Simulation summary

HSE run on LiAuCl4 in C2/c finished: calculated minimum vertical gap between the valence and conduction bands = 2.70 eV, calculated Eg (with SOC) = 2.62 eV, calculated min. direct gap (incl. SOC) = 2.69 eV
r²SCAN run on W4FeIr5 in P4/mmm, 193Ir Mössbauer spectrum finished: mean isomer shift δ with respect to metallic iridium = 0.71 mm/s